{"compound": "monoclinic ZrO2", "space_group": "P21/c", "system": "Ca on Zr's site next to Ta on Zr's site, charge 0, spin 1/2, about C1 symmetry, nucleus: O with 3 Zr at 2.06 to 2.23 Å, 2.61 Å from the atom with the most spin", "method": "HSE06", "remark": "this charge is never the stable one", "¹⁷O principal hyperfine coupling constant (smallest in magnitude) [MHz]": -3.03, "¹⁷O A-tensor eigenvalue of intermediate magnitude [MHz]": -3.55, "largest-magnitude principal value of the ¹⁷O hyperfine tensor [MHz]": -40.3, "A_iso^core(¹⁷O) [MHz]": 10.4}
{"compound": "a-InGaZnO (In:Ga:Zn = 3:2:1)", "system": "O atom (neighbours Ga at 1.92 Å (which has 5 O), In at 2.06 Å (5 O), In at 2.12 Å (5 O); 2.67 Å from the defect) at interstitial H (charge -1; as H on metal; nearest metals Zn at 1.7 Å, In at 1.8 Å, In at 2.6 Å, In at 3.3 Å and Ga at 3.7 Å)", "method": "r2SCAN", "remark": "not checked against measurements; a learned potential made the glass; usually not the lowest form at this charge; without the cell's charged background, about 0.2 eV higher per unit of positive charge; with the core hole its sign may differ", "initial-state contribution to the O 1s binding energy shift from the average over O atoms in the defect-free film [eV]": -0.54, "initial-state O 1s core-level shift (CLS) from the same atom's binding energy in the pristine structure [eV]": -1.12}
{"compound": "tungsten semicarbide", "space_group": "P-31m", "system": "F at a vacancy trap on the W sublattice, F adjacent to 3 W and 1 C, including the cost of creating the W vacancy, relative to gas-phase F2 and pure tungsten", "method": "r²SCAN+rVV10 on rescaled r²SCAN geometries", "remark": "not checked against measurements", "energy of solution ΔE_sol (ZPE not included) [eV]": -0.61, "ZPE-corrected solution energy (ZPE from r2SCAN) [eV]": -0.58}
{"compound": "an N dangling bond (backed by two Si and one Al) with O in place of the N near the interface of Si3N4 on the polar faces of Al0.25Ga0.75N", "system": "1.1 Å into the amorphous Si3N4 from interface 1, the metal face, (0001), of Al0.25Ga0.75N against Si3N4", "method": "HSE06", "remark": "one site in one model; not checked against measurements", "ΔE of passivation with O2 and N2 molecular references at EF = E_midgap(Al0.25Ga0.75N), negative = exothermic [eV]": -3.44}
{"compound": "gas-phase ligand exchange between WH2Br3 and BH3 to form WH3Br2 and BH2Br", "method": "ωB97M-V//ωB97X-D3(BJ)", "remark": "not checked against measurements; strong spin-orbit coupling is left out", "enthalpy of reaction at 298 K [kJ mol⁻¹]": 23.2, "ΔGr at 1 bar and 100 °C [kJ mol⁻¹]": 18.4, "ΔGr at 1 bar and 200 °C [kJ mol⁻¹]": 16.5, "ΔGr at 1 bar and 300 °C [kJ mol⁻¹]": 14.5, "ΔGr at 1 bar and 400 °C [kJ mol⁻¹]": 12.4}
{"compound": "Ir", "space_group": "Fm-3m", "system": "Au on Ir's site at the 1/2⟨110⟩ 60° dislocation, Burgers vector 1/2⟨110⟩, line along ⟨110⟩, glide plane (111), one defect per 8.1 Å of line", "method": "PBEsol", "distance r from the core center, most stable site [Å]": 3.7}
{"compound": "amorphous indium zinc oxide with an atomic In:Zn ratio of 1:1", "system": "Zn atom (bonded to 4 O; 3.28 Å from the defect) at interstitial H (charge -1; as a hydroxyl; nearest metals Zn at 2.3 Å, Zn at 2.5 Å, In at 2.8 Å, Zn at 3.3 Å and In at 3.3 Å)", "method": "HSE06 on r²SCAN geometries", "remark": "such values missed their lab check; a learned potential made the glass; it may ionize in a larger cell; metals trap two of the electrons, and in HSE06 such forms are almost never as stable as charge +1", "electric quadrupole interaction constant C_Q(⁶⁷Zn) [MHz]": 33.5}
{"compound": "amorphous InGaZnO4 with no surface termination", "system": "one impact of a neutral 35 eV Ar atom, incidence ⊥ surface, O 0.86 Å off the incident axis at depth 2.0 Å, Zn 1.02 Å off it at depth 2.0 Å, slab T = 0 K, depth from the top host atom (+ below, − above)", "method": "r²SCAN molecular dynamics", "remark": "one trajectory, not a mean; a learned potential made the glass", "potential energy change at 1 fs [eV]": -0.04, "potential energy change at 6 fs [eV]": -0.06, "potential energy change at 11 fs [eV]": 0.21, "potential energy change at 16.1 fs [eV]": 2.78, "potential energy change at 21.7 fs [eV]": 14.43, "potential energy change at 24.7 fs [eV]": 19.07}
{"compound": "ruthenium aluminide", "space_group": "Pm-3m", "system": "Cd diffusing by the vacancy mechanism, at an Al lattice site with a paired Al vacancy, rich limits bounded by the pure elements or by spontaneously forming vacancies, no competing compounds included", "method": "RPBE on r²SCAN geometries", "remark": "the same calculation in r2SCAN missed its lab check; a structure wasn't relaxed in its final electronic state; an upper bound; the vacancy wasn't relaxed in its final electronic state; diffusion in real samples may be far faster", "activation energy of diffusion with equilibrium vacancies, Ru-rich [eV]": 4.97, "activation energy of diffusion with equilibrium vacancies, Al-rich [eV]": 6.24}
{"compound": "the intermediate in the aqueous cleavage of the Ga-N bond of GaCl2(H2O)-NHGa(OH)2(H2O) (a cluster model of GaN) by H3PO4", "system": "3 further explicit waters, etchant at 1 mol/L, a path on which the metal first binds the new group; at this point: with the bond whole and a new group other than water on the metal", "method": "ωB97M-V/SMD//B3LYP-D4", "Wiberg bond order between the central Ga and the leaving N": 0.55, "IAO-derived charge of the gallium center [e]": 1.04, "leaving N atom charge (IAO) [e]": -0.95}
{"compound": "Ge(001) 2×1 surface without co-adsorbates", "system": "reaction CH3* + H* → CH4(g) (recombinative desorption) at the two atoms of one dimer (Ge-CH3 and Sn-H), lateral cell area of 2.56 nm²", "method": "transition-state theory on r²SCAN+rVV10", "remark": "this method missed its lab check on barriers; the surface rearranged as it relaxed", "base-10 logarithm of the barrier-crossing rate constant in s⁻¹ at 300 °C": -2.2, "base-10 logarithm of the barrier-crossing rate constant in s⁻¹ at 400 °C": 0.1, "base-10 logarithm of the barrier-crossing rate constant in s⁻¹ at 500 °C": 1.9}
{"compound": "activated complex in the gas-phase protolytic reaction between SiH2Cl2 and PH3 that yields PH2SiH2Cl and HCl", "system": "on the singlet surface", "method": "ωB97X-D3(BJ)", "forming H–Cl bond length [Å]": 1.74, "Mayer's bond order for the nascent hydrogen-chlorine bond": 0.31}
{"compound": "amorphous indium zinc oxide with an atomic In:Zn ratio of 5:1", "system": "O atom (bonded to 2 In and 1 Zn at 1.89 to 2.12 Å), defect-free, melt-quenched sample 5", "method": "HSE06 on r²SCAN geometries", "remark": "such values missed their lab check; a learned potential made the glass", "¹⁷O quadrupole coupling constant (C_Q) [MHz]": 5.31}
{"compound": "a shorted capacitor of monoclinic (P21/c) ZrO2 (001) between N-ended TiN(111) electrodes", "system": "8 cation planes thick, clamped to the polar phase's lattice, twofold axis a along the polar phase's long axis, rock-salt TiN strained to fit the film, abrupt single-domain model", "method": "PBEsol on r²SCAN+rVV10 geometries", "remark": "not checked against measurements; the film didn't stay uniform, so its phase and any polarization are only the starting ones; an electrode reconstructed; an electrode reconstructed in the reference capacitor", "relative energy (same capacitor with a polar film = 0) [meV per formula unit]": -26}
{"compound": "bare, unpassivated (110) GaAs", "system": "Cl atom (bonded to Zr; one of 2 alike) of intact adsorbed ZrCl4, adsorbed at an areal density of 0.74/nm²", "method": "HSE06 ΔSCF on r²SCAN+rVV10 geometries", "remark": "not checked against measurements", "EB(Cl 2p3/2) − EB(Cl 2p3/2, Cl bonded to Zr in ZrCl4 gas) [eV]": -2.33}
{"compound": "Ge(111) with every top Ge atom bearing a single F", "system": "etch step Cl2(g) → Cl (on its neighbour Ge) + Cl (on the site's own Ge), with the surface's Ge-Ge (the named bond) parted (the first reaction of Cl2 near the Ge-Ge back bond of (*Ge)2GeF2; once the site has reacted with 1 F2), A = 1.25 nm² per surface cell", "method": "r²SCAN+rVV10", "remark": "an adsorbed atom starts beneath the surface", "ΔE_ZPE for the barrier measured from the adsorbed state [eV]": -0.01, "ΔZPE‡ (separated reactants → TS) [eV]": 0.01, "zero-point correction to the adsorption energy before reaction [eV]": 0.02, "ZPE correction to the reaction energy (separated reactants → product) [eV]": 0.03}